GeBi2Se4 in R3m, sheet, 1 layer / LDA (remark: doubtful) / electron affinity: 5.01 eV